Simulation summary

trigonal Ga2 In1 P1 Sb2 [P3m1], (112̄0) facet, 6.5 Å thick film | PBE | electron affinity 4.46 eV
GaAlN2 [Pmn21], (100) surface, 4.8 Å film | HSE06@PBE | electron affinity 3.59 eV